Computed values

Ga3NPAs (Cm), S-on-As substitution (site 1 of 2), 1 out of 6 | DFT-PBEsol | substitution energy -0.5 eV
stannite Cu2ZnGeTe4, Pb-on-Cu substitution, 1 out of 8 | DFT-HSE06 (remark: doubtful: it includes the strain energy of another functional's geometry) | substitution energy 1.6 eV
CuAs7PS7Br (P21/c), Te-on-Br substitution, 1 out of 4 | MACE-MPA-0+D3(BJ) (machine-learned potential) | substitution energy 1.4 eV
In5Ga3P5Sb3 (P1), Cd-on-Ga substitution (site 2 of 3), 1 out of 6 | MACE-MPA-0+D3(BJ) (machine-learned potential) | substitution energy 0.7 eV
BaVO2H (Pmmm), F-on-O substitution, 1 out of 12 | DFT-PBEsol (remark: doubtful) | substitution energy -0.1 eV
wolframite-type nickel molybdate, Ir-on-Ni substitution, 1 out of 4 | DFT-PBEsol (remark: not the ground state) | substitution energy 0.9 eV
La3Pd2Sn4 (C2/m), Lu-on-La substitution (8-fold site), 1 out of 12 | DFT-PBEsol | substitution energy 0.8 eV
MgAu2Ga (P63/mmc), Al-on-Ga substitution, 1 out of 8 | DFT-PBEsol | substitution energy -0.4 eV
In2AlSb3 (P1), Si-on-Sb substitution (next to 3 Al, 1 In and 2 Sb), 1 out of 18 | DFT-PBEsol | substitution energy 0.6 eV
ScTi2Fe3 (P4/mmm), Ta-on-Ti substitution, 1 out of 8 | DFT-HSE06 | substitution energy -0.2 eV
1T-TiS2 (P-3m1), Ce substituting for Ti, 1 in 9 | HSE06+D3(BJ) | substitution energy -0.2 eV
Ir2CuO6 (P42/mnm), F substituting for O (site 1 of 2), 1 in 24 | DFT-r2SCAN | substitution energy -0.8 eV
La6In2NO (Fm-3m), Sn substituting for In, 1 in 8 | DFT-HSE06 (remark: doubtful: it includes the strain energy of another functional's geometry) | substitution energy -0.7 eV
Nb3S4 (P-3m1), Sb-on-Nb substitution (site 1 of 2), 1 out of 12 | rVV10 | substitution energy 4.0 eV
Y2AuCuSi2 (P-6m2), Ni-on-Cu substitution, 1 out of 4 | PET-OMat-S (machine-learned potential) | substitution energy -0.3 eV
TiRuP (P31m), Te substituting for P (next to 6 Ru and 3 Ti), 1 in 9 | DFT (LDA) (remark: doubtful: it includes the strain energy of another functional's geometry) | substitution energy 3.0 eV